Q: What does LDA on r2SCAN+rVV10 geometries give for a shorted MIM capacitor with a wurtzite Al0.67Sc0.33N(0001) dielectric and Pt(111) electrodes (8 cation planes thick, ordered alloy with zigzag chains of the rarer cation, fcc Pt strained to fit the film, abrupt single-domain model, with 1/3 H added for each outermost cation at its top interface, polarized toward the top interface) (remark: not checked against measurements; includes any change in the interface's reconstruction)?
A: The energy change from the stoichiometric interface (relative to H2 at 0 K, uncorrected) is -0.47 eV per H added.

Task: estimate the LDA on r2SCAN+rVV10 geometries result for a shorted capacitor of polar (Pca21) Hf0.5Zr0.5O2 (001) between W(110) electrodes (8 cation planes thick, ordered alloy, bcc W strained to fit the film, abrupt single-domain model, polarization counted from cubic fluorite, with 1/2 H added for each outermost cation at its top interface, polarized toward the top interface) (remark: not checked against measurements; includes any change in the interface's reconstruction).
Answer: energy change from the stoichiometric interface (relative to H2 at 0 K, uncorrected) -0.82 eV per H added

Q: What does RPBE on r2SCAN+rVV10 geometries give for an MFM capacitor at V = 0 (film: Pca21 Hf0.5Zr0.5O2 (111), both electrodes: Ru (0001)) (abrupt monodomain MFM stack, ordered alloy of 6 cation layers, hcp Ru strained to the ferroelectric, 1/2 additional H per terminal cation at the top electrode, P taken relative to cubic fluorite and pointing away from that electrode) (remark: not checked against measurements; includes any change in the interface's reconstruction)?
A: The energy change from the stoichiometric interface (relative to H2 at 0 K, uncorrected) is -0.08 eV per H added.

Q: What does RPBE on r2SCAN+rVV10 geometries give for an MFM capacitor at V = 0 (film: Pca21 Hf0.5Zr0.5O2 (001), both electrodes: Mo (110)) (film: ordered alloy of 8 cation planes, electrodes: bcc Mo strained to the film, interfaces: abrupt, single domain, P reference: cubic fluorite, added H at top interface: 1/2 per outermost cation, P direction: toward top interface) (remark: not checked against measurements; includes any change in the interface's reconstruction)?
A: The energy change from the stoichiometric interface (relative to H2 at 0 K, uncorrected) is -0.48 eV per H added.